Ta on Ti's site in rutile TiO2 (space group P42/mnm) (charge 0, spin 1/2, about C2v symmetry, nucleus: Ti with 6 O at 1.86 to 2.03 Å, 2.86 Å from the atom with the most spin, the higher in isotropic coupling's size of 2 such) was studied in r2SCAN on HSE06 geometries (remark: hardly checked against measurements for such a metal; the defect's images may have set the spin's place; the orbital term is left out, and may be large; in a test radical the isotropic part was over 25% off the all-electron value), where its ⁴⁷Ti anisotropic hyperfine coupling b (A∥ = a + 2b) equals -1.51 MHz.

Within HSE06 on r2SCAN geometries, an O atom (bonded to 3 In and 1 Zn; 3.99 Å from the defect) at an O vacancy holding two H (charge +2; as one H on metal and a hydroxyl; the missing O was bonded to 1 In and 2 Zn; nearest metals Zn at 1.9 Å, Zn at 2.0 Å, In at 2.1 Å, In at 3.3 Å and Ga at 3.4 Å) in amorphous indium gallium zinc oxide with an atomic ratio of In:Ga:Zn = 3:1:2 (remark: such values missed their lab check; a learned potential made the glass) is found to have a ¹⁷O quadrupolar coupling constant C_Q of 0.85 MHz.

F-covered Si(111) at 11.7 F atoms/nm², starting from the clean (2×2) reconstruction with adatoms and rest atoms (lateral cell area of 1.53 nm²) was studied in rev-vdW-DF2//r2SCAN+rVV10 (remark: a rebuilt layer, which a real surface needn't reach; r2SCAN+rVV10 missed its lab check on level shifts), where its shift of the vacuum level from the unmodified surface, relative to the potential deep in the slab equals 1.62 eV.

Within HISS, V_SiH_2 near the interface of amorphous SiO2 on amorphous InGaZnO4 (distance from interface 1 into the amorphous SiO2: 1.8 Å) (remark: one site in one model; shallow levels aren't counted; includes a wider rearrangement of the stack) is found to have a preferred charge state for a Fermi level at the valence band top of amorphous InGaZnO4 of 2 e and a stable charge state at the CBM of amorphous InGaZnO4 of -2 e.

The reaction Si-O + H2S → Si-SH + H-O of one molecule with one Si-O bond in PSG with a cation fraction P/(P + Si) of 1/9 (model Si32P4O74) (single typical site: bond length 1.62 Å, Si under attack with 4 O neighbors, departing O with 2 Si neighbors and a bond angle of 148°) was studied in r2SCAN on r2SCAN+rVV10 geometries (remark: the same calculation in r2SCAN+rVV10 missed its lab check on reaction energies; the glass is a bond-switching model), where its reaction energy relative to the gas-phase molecule and the pristine glass (negative = exothermic) equals 1.72 eV.

Within HSE06 on r2SCAN geometries, an O atom (bonded to 1 In, 1 Ga and 1 Zn; 2.36 Å from the defect) at an O vacancy (charge +2; the missing O was bonded to 2 In and 1 Ga; nearest metals Ga at 2.1 Å, In at 2.2 Å, In at 2.3 Å, In at 3.2 Å and Zn at 3.3 Å) in amorphous indium gallium zinc oxide with an atomic ratio of In:Ga:Zn = 3:1:1 (remark: such values missed their lab check; a learned potential made the glass; includes a lasting rearrangement of the glass) is found to have a ¹⁷O quadrupolar coupling constant C_Q of 5.74 MHz.

Within HSE06 (relaxed in HSE06), an O vacancy holding one H in amorphous In-Sn oxide (In:Sn = 5:1) (mean over sites) (remark: a learned potential made the glass; not checked against measurements; leaves out levels buried in the valence band, so may be too shallow; some of its traps are shallow in r2SCAN, and may ionise in a larger cell) is found to have a filled KS defect level vs. CBM, q = -1 of -0.66 eV.

the Ti2AlC(10-10) surface (space group P6_3/mmc) (MAX-phase structure, 15.9 Å slab, relaxed in the 1×1 cell, a corrugated cut whose sides interlock by 0.88 Å, with Al outermost on both sides, for the Ti atom 0.60 Å below the outermost atom) was studied in r2SCAN (remark: r2SCAN probably overstates the clean faces' magnetism), where its vertical shift from the bulk lattice site (positive towards the vacuum) equals -0.13 Å, its lateral displacement relative to the bulk-terminated position equals 0.00 Å, its Bader effective charge Q equals 1.29 e and its minimum Ti-C distance equals 2.063 Å.